DFT results

With PET-OMAD-S (machine-learned potential), we obtain for ZnHgTe2 (R3m, no. 160) a volume of 31.2 Å³ per atom.

Calculations on FeCr3Si4 (R3, no. 146) (+3.6% biaxial strain parallel to (0001), zero out-of-plane strain) with DFT (PBE) (remark: doubtful) yield an energy relative to the unstrained cell of 41.30 meV/atom.

With PBE+D3(BJ), we obtain for In2Te2S (R-3m, no. 166) a volume of 27.3 Å³ per atom.

Calculations on InGa2P3 (Cm) with DFT (PBE) yield a mean electron effective mass of 0.19 electron masses.